Computed values

crystal, symmetry, case, method, result
RbVTe3, C2221, -, PBEsol+DMFT, largest lasting magnetic moment of any d shell in the paramagnetic regime 0.278 Bohr magnetons; largest instantaneous d-electron local moment 1.960 Bohr magnetons; QP mass enhancement 1.262
tetragonal Mg2YNi2, "I4/mmm, no. 139", -, PBEsol+DMFT, largest lasting magnetic moment of any d shell in the paramagnetic regime 0.042 Bohr magnetons; largest instantaneous d-electron local moment 0.931 Bohr magnetons; QP mass enhancement 1.151
YNi2P2, P-3m1, -, PBEsol+DMFT, largest lasting magnetic moment of any d shell in the paramagnetic regime 0.074 Bohr magnetons; largest instantaneous d-electron local moment 1.029 Bohr magnetons; QP mass enhancement 1.212
tetragonal MnBeZn2O4, "I-42m, no. 121", -2.4% [110] uniaxial strain, PBEsol+DMFT, largest lasting magnetic moment of any d shell in the paramagnetic regime 4.815 Bohr magnetons; largest instantaneous d-electron local moment 4.834 Bohr magnetons